Sn2SeTe (R-3m) was studied in DFT-LDA, where its bulk modulus K equals 55 GPa.
Within PET-MAD-S 1.6 (machine-learned potential), Ag5CuSb2 (Pmm2) is found to have a bulk modulus K of 88 GPa.